DFT results

1. pristine NiSi(010) in the Pnma setting with b as the smallest lattice parameter, surface Ni atom (bonded to H and 5 Si, and to Si of the adsorbate; 0.2 Å above the adsorbate-free surface's top heavy atom) beside intact adsorbed SiH4, surface coverage 0.89 nm⁻²: RPBE ΔSCF on r²SCAN+rVV10 geometries (remark: its lab check passed, but had no case like this; the thin slab distorts; the surface is metastable, as it has a lower form; at best metastable, as a reacted form is lower) ΔEB(Ni 2p3/2) relative to the substrate line -0.48 eV